Calculated properties

Task: estimate the r2SCAN with semicore states result for an O atom (bonded to 1 Ga and 2 Zn at 1.77 to 1.95 Å) in low-density non-crystalline InGaZnO4 (mass density 5.24 g/cm³) (quenched sample no. 7, free of defects) (remark: such values missed their lab check; a learned potential made the glass).
Answer: ¹⁷O quadrupole coupling constant (C_Q) 4.67 MHz